First-principles data

When a Ga atom (bonded to 5 O at 1.86 to 2.04 Å) in In-Ga-O in the amorphous phase (In:Ga at. ratio 3:1) (pristine structure from quench run 5) is calculated with LAK on r2SCAN geometries (remark: such values missed their lab check; a learned potential made the glass), the C_Q(⁷¹Ga) is 7.9 MHz.

When a Ga atom (bonded to 4 O; 3.26 Å from the defect) at interstitial H (charge -1; as H on metal; nearest metals Zn at 1.6 Å, Zn at 1.7 Å, Zn at 2.9 Å, Zn at 3.1 Å and Ga at 3.2 Å) in Ga-Zn-O in the amorphous phase (Ga:Zn at. ratio 1:2) is calculated with r2SCAN (remark: such values missed their lab check; a learned potential made the glass; usually not the lowest form at this charge), the C_Q(⁷¹Ga) is -17.8 MHz and the quadrupole asymmetry parameter η is 0.72.

When a Ga atom (bonded to 4 O; to 5 O without the defect; 2.03 Å from the defect) at an O vacancy (charge +2; the missing O was bonded to 2 In and 1 Ga; nearest metals Ga at 2.0 Å, In at 2.2 Å, In at 2.5 Å, Ga at 3.3 Å and Zn at 3.6 Å) in amorphous indium gallium zinc oxide with an atomic ratio of In:Ga:Zn = 2:1:2 is calculated with r2SCAN (remark: such values missed their lab check; a learned potential made the glass; includes a lasting rearrangement of the glass), the C_Q(⁷¹Ga) is 18.9 MHz and the quadrupole asymmetry parameter η is 0.69.

When a Ga atom (bonded to 4 O; 3.85 Å from the defect) at an O vacancy (charge +2; the missing O was bonded to 3 Ga; nearest metals Ga at 1.8 Å, Ga at 2.1 Å, Ga at 2.8 Å, In at 3.1 Å and Ga at 3.5 Å) in In-Ga-O in the amorphous phase (In:Ga at. ratio 1:2) is calculated with r2SCAN (remark: such values missed their lab check; a learned potential made the glass), the C_Q(⁷¹Ga) is -19.4 MHz and the quadrupole asymmetry parameter η is 0.41.

We ran r2SCAN on a Ga atom (bonded to 4 O; 3.64 Å from the defect) at interstitial H (charge +1; as a hydroxyl; nearest metals Ga at 2.5 Å, Ga at 2.6 Å, Ga at 2.6 Å, Zn at 2.7 Å and In at 2.8 Å) in amorphous In-Ga-Zn oxide (In:Ga:Zn = 2:3:1) (remark: such values missed their lab check; a learned potential made the glass) and found that its C_Q(⁷¹Ga) is 15.5 MHz and its quadrupole asymmetry parameter η is 0.83.

When a Ga atom (bonded to 4 O at 1.83 to 1.93 Å) in Ga-Zn-O in the amorphous phase (Ga:Zn at. ratio 2:1) (pristine structure from quench run 7) is calculated with LAK on r2SCAN geometries (remark: such values missed their lab check; a learned potential made the glass; the sign means little, as η is near 1), the C_Q(⁷¹Ga) is 18.9 MHz.

We ran HSE06 on r2SCAN geometries on a Ga atom (bonded to 5 O; 3.95 Å from the defect) at an O vacancy with one H 2.2 Å away (charge -1; as H on metal; the missing O was bonded to 2 Ga and 1 Zn; the metals nearest to the vacant site are Ga at 1.6 Å, Ga at 1.7 Å, Zn at 2.4 Å, Ga at 3.0 Å and Ga at 3.1 Å) in amorphous Ga-Zn oxide (Ga:Zn = 5:1) (remark: such values missed their lab check; a learned potential made the glass; metals trap two of the electrons) and found that its C_Q(⁷¹Ga) is -21.7 MHz.

We ran HSE06 on r2SCAN geometries on a Ga atom (bonded to 5 O; to 6 O without the defect; 2.40 Å from the defect) at an O vacancy (charge +2; the missing O was bonded to 1 In, 2 Ga and 1 Zn; nearest metals Ga at 1.9 Å, Zn at 2.2 Å, In at 2.3 Å, Ga at 2.4 Å and Ga at 3.5 Å) in amorphous In-Ga-Zn oxide (In:Ga:Zn = 1:4:1) (remark: such values missed their lab check; a learned potential made the glass; includes a lasting rearrangement of the glass) and found that its C_Q(⁷¹Ga) is 16.7 MHz.

When a Ga atom (bonded to 4 O; 3.79 Å from the defect) at an O vacancy with one H 4.0 Å away (charge -1; as H on metal; the missing O was bonded to 1 In, 1 Ga and 1 Zn; the metals nearest to the vacant site are Ga at 1.4 Å, In at 1.7 Å, Zn at 2.2 Å, Zn at 3.3 Å and In at 3.5 Å) in InGaZnO4 in the amorphous phase is calculated with HSE06 on r2SCAN geometries (remark: such values missed their lab check; a learned potential made the glass; metals trap two of the electrons, and in HSE06 such forms are almost never as stable as charge +1), the C_Q(⁷¹Ga) is -9.7 MHz.

When a Ga atom (bonded to 4 O; 2.89 Å from the defect) at interstitial H (charge -1; as H on metal; nearest metals Zn at 1.6 Å, Zn at 1.9 Å, Zn at 2.7 Å, Ga at 2.9 Å and Zn at 3.3 Å) in amorphous indium gallium zinc oxide with an atomic ratio of In:Ga:Zn = 1:3:6 is calculated with HSE06 on r2SCAN geometries (remark: such values missed their lab check; a learned potential made the glass; usually not the lowest form at this charge; includes a lasting rearrangement of the glass), the C_Q(⁷¹Ga) is 17.3 MHz.

We ran LAK on r2SCAN geometries on a Ga atom (bonded to 4 O at 1.83 to 1.91 Å) (the lower in coupling of 2 such) in Ga2O3 in the amorphous phase (pristine structure from quench run 5) (remark: such values missed their lab check; a learned potential made the glass) and found that its C_Q(⁷¹Ga) is -28.3 MHz.

When a Ga atom (bonded to 4 O; 2.84 Å from the defect) at an O vacancy with one H 4.3 Å away (charge -1; as H on metal; the missing O was bonded to 2 In and 2 Zn; the metals nearest to the vacant site are In at 1.7 Å, Zn at 1.9 Å, Zn at 2.0 Å, Zn at 2.6 Å and Zn at 3.3 Å) in amorphous indium gallium zinc oxide with an atomic ratio of In:Ga:Zn = 1:1:2 is calculated with HSE06 on r2SCAN geometries (remark: such values missed their lab check; a learned potential made the glass; it may ionize in a larger cell; metals trap two of the electrons, and in HSE06 such forms are almost never as stable as charge +1; includes a lasting rearrangement of the glass), the C_Q(⁷¹Ga) is -22.1 MHz.

When a Ga atom (bonded to 4 O at 1.84 to 1.87 Å) (the higher in coupling of 2 such) in amorphous Ga-Zn oxide (Ga:Zn = 1:1) (defect-free, quenched sample 6) is calculated with r2SCAN with semicore states (remark: such values missed their lab check; a learned potential made the glass), the C_Q(⁷¹Ga) is -4.5 MHz.

We ran HSE06 on r2SCAN geometries on a Ga atom (with a share of the trapped electrons; neighbours O at 1.91, 1.93 and 1.98 Å; nearest metal Ga at 2.45 Å; 2.26 Å from the defect) at an O vacancy holding one H (charge -1; as H on metal; the missing O was bonded to 2 In and 2 Ga; nearest metals Ga at 2.3 Å, In at 2.3 Å, Ga at 2.5 Å, In at 2.7 Å and Ga at 2.8 Å) in In-Ga-O in the amorphous phase (In:Ga at. ratio 1:1) (remark: such values missed their lab check; a learned potential made the glass; it may ionize in a larger cell; metals trap two of the electrons, and in HSE06 such forms are almost never as stable as charge +1) and found that its C_Q(⁷¹Ga) is -29.6 MHz and its quadrupole asymmetry parameter η is 0.31.

We ran HSE06 on r2SCAN geometries on a Ga atom (bonded to 4 O; 3.05 Å from the defect) at an O vacancy (charge 0; the missing O was bonded to 4 Ga; nearest metals Ga at 1.9 Å, Ga at 1.9 Å, Ga at 2.4 Å, Ga at 2.8 Å and Ga at 3.1 Å) in In-Ga-O in the amorphous phase (In:Ga at. ratio 1:5) (remark: such values missed their lab check; a learned potential made the glass; includes a lasting rearrangement of the glass) and found that its C_Q(⁷¹Ga) is 16.7 MHz.

We ran r2SCAN on a Ga atom (bonded to 4 O; 3.30 Å from the defect) at interstitial H (charge -1; as H on metal; nearest metals Zn at 1.6 Å, Zn at 1.7 Å, Zn at 2.8 Å, Zn at 3.1 Å and Zn at 3.2 Å) in amorphous Ga-Zn oxide (Ga:Zn = 1:5) (remark: such values missed their lab check; a learned potential made the glass; usually not the lowest form at this charge; includes a lasting rearrangement of the glass) and found that its C_Q(⁷¹Ga) is 12.4 MHz and its quadrupole asymmetry parameter η is 0.71.

When a Ga atom (bonded to 4 O; 3.78 Å from the defect) at interstitial H (charge +1; as a hydroxyl; nearest metals In at 2.7 Å, In at 2.8 Å, Zn at 2.8 Å, Zn at 2.8 Å and Ga at 3.1 Å) in amorphous In-Ga-Zn oxide (In:Ga:Zn = 2:1:3) is calculated with HSE06 on r2SCAN geometries (remark: such values missed their lab check; a learned potential made the glass; includes a lasting rearrangement of the glass), the C_Q(⁷¹Ga) is 20.1 MHz.

When a Ga atom (bonded to 4 O; 2.74 Å from the defect) at interstitial H (charge +1; as a hydroxyl; nearest metals In at 2.6 Å, In at 2.6 Å, Ga at 2.6 Å, Ga at 2.7 Å and In at 3.0 Å) in amorphous indium gallium zinc oxide with an atomic ratio of In:Ga:Zn = 3:2:1 is calculated with LAK on r2SCAN geometries (remark: such values missed their lab check; a learned potential made the glass), the C_Q(⁷¹Ga) is 8.8 MHz.

We ran r2SCAN on a Ga atom (bonded to 4 O; 3.15 Å from the defect) at interstitial H (charge -1; as H on metal; nearest metals Zn at 1.6 Å, Ga at 1.9 Å, Ga at 3.0 Å, Ga at 3.1 Å and Ga at 3.2 Å) in amorphous indium gallium zinc oxide with an atomic ratio of In:Ga:Zn = 1:2:1 (remark: such values missed their lab check; a learned potential made the glass; usually not the lowest form at this charge) and found that its C_Q(⁷¹Ga) is 22.8 MHz and its quadrupole asymmetry parameter η is 0.56.

We ran r2SCAN with semicore states on a Ga atom (bonded to 4 O at 1.79 to 1.95 Å) in amorphous In-Ga oxide (In:Ga = 2:1) (defect-free, quenched sample 7) (remark: such values missed their lab check; a learned potential made the glass) and found that its C_Q(⁷¹Ga) is 26.7 MHz.